r2SCAN with HSE06 band edges run on alpha-Al2O3, interstitial K atom (K(i)), under the most favourable growth conditions for the dopant, Δμ_K = -0.57 eV relative to the elemental phase (remark: a lower state may be missing; not checked against measurements) finished: formation energy with Fermi level at valence band top (charge +1) = 6.07 eV, formation energy with Fermi level at valence band top (charge -1) = 21.66 eV, formation energy with Fermi level in mid gap = 10.13 eV